Simulation summary

Within r²SCAN, GdB12 (space group Fm-3m) is found to have an atomic volume of 8 Å³ per atom.

Within r2SCAN+rVV10, KAg3Se2 (space group C2/m) is found to have a density ρ of 6.15 g/cm^3, an energy relative to competing phases of -4 meV atom⁻¹ and an E_coh of 3.14 eV per atom.

Within r²SCAN, ScMn2P2 (space group I4/mmm) is found to have a total magnetic moment per atom of 0.9 μ_B/atom.

K3SbS4 (space group I-43m) was studied in GGA-PBE, where its density ρ equals 2.51 g/cm^3, its energy relative to competing phases equals 8 meV atom⁻¹ and its E_coh equals 3.09 eV per atom.

K2Ti2O5 (space group C2/m) was studied in r²SCAN, where its modulus of rigidity equals 33 GPa and its Young's modulus equals 86 GPa.

Within r2SCAN+rVV10, Ra2GaF7 (space group C2/m) (metal: Li) is found to have a reductive stability limit versus lithium metal of 2.50 V and a first-step Li uptake capacity of 61 mAh/g.

Cs2AsBrCl4 (space group I4mm) was studied in r2SCAN+rVV10, where its atomic volume equals 34 Å³ per atom.

TlAuBr4 (space group P21/c) was studied in r2SCAN+rVV10, where its density ρ equals 6.41 g/cm^3, its energy relative to competing phases equals -28 meV atom⁻¹ and its E_coh equals 2.47 eV per atom.

Within r²SCAN, SrCaSb (space group I4/mmm) is found to have an enthalpy of formation of -1.1 eV per atom.

Within r2SCAN+U, smithsonite (ZnCO3) is found to have a total magnetic moment per atom of 0.0 μ_B/atom.

CoRh (space group Pmmn) was studied in GGA-PBEsol, where its maximum local magnetic moment equals 1.77 μB, its magnetic polarization J equals 0.98 T, its unsigned degree of spin polarisation at EF equals 6 % and its E(lowest non-FM order) − E(FM) equals 33 meV per magnetic atom.

Measurements on YCo3 (R-3m) find a saturation moment per atom of 0.38 μB (crystalline, average Co moment). YCo3 (space group R-3m) was studied in GGA-PBE, where its total magnetic moment per atom equals 0.9 μ_B/atom.

LaThTaO6 (space group Cc) was studied in r²SCAN, where its total magnetic moment per atom equals 0.0 μ_B/atom.

ordered Na0.5Li0.5CoO2 (space group P63/mmc) was studied in r2SCAN+rVV10, where its bulk modulus B equals 166 GPa.

Measurements on Bi2Ge5Te8 (P-3m1) find a density of 6.936 g/cm³ (trigonal, X-ray density). Within r2SCAN+rVV10, Bi2Ge5Te8 (space group P-3m1) is found to have a density ρ of 6.86 g/cm^3, an energy relative to competing phases of 45 meV atom⁻¹ and an E_coh of 3.13 eV per atom.

Tl2SnTe2 (space group Cm) was studied in DFT-LDA, where its enthalpy of formation equals -0.2 eV per atom.

Within HSE, SiONH (space group Pna21) is found to have a calculated VBM–CBM gap of 6.4 eV.

Within r²SCAN, Fe7Be2 (space group R-3) is found to have a total magnetic moment per atom of 1.8 μ_B/atom.

As measured, NaOH (rhombic, Cmcm) has a formation enthalpy of -425 kJ/mol, or -1.47 eV/atom (298 K). NaOH (space group P212121) was studied in GGA-PBE, where its enthalpy of formation equals -1.3 eV per atom.

K2Ni2Sn(CN)4 (space group Fmm2) was studied in r²SCAN, where its density ρ equals 3.15 g/cm^3, its energy relative to competing phases equals 137 meV atom⁻¹ and its E_coh equals 5.05 eV per atom.

Cs2TcNCl5 (space group I4mm) was studied in the learned potential PET-OMATPES (at r2SCAN+rVV10's structures), where its formation energy calculated with a machine-learned force field (MLFF) equals -1.404 eV per atom, its E − E(mixture or other trial) by ML potential equals 131 meV atom⁻¹ and its P_MLIP (DFT cell) equals 0.7 GPa.

MgBeSi (space group P4/nmm) was studied in r²SCAN, where its modulus of rigidity equals 40 GPa and its Young's modulus equals 104 GPa.

CoSbO4 (space group I41md) (non-spin-polarized) was studied in r2SCAN+U, where its density ρ equals 6.64 g/cm^3.

Within r²SCAN, LaReN3 (space group R-3c) is found to have a total magnetic moment per atom of 0.0 μ_B/atom.